DFT results

Task: estimate the DFT (r2SCAN) result for C on the Si site at the (101) twin boundary in C54 TiSi2 (occupying the Si site 2.1 Å away from the GB plane, solute areal density 1/(0.80 nm²), shortest axis a, longest axis c) (remark: not checked against measurements).
Answer: impurity segregation energy with respect to a substitutional lattice site in bulk TiSi2 (negative if bound) 0.08 eV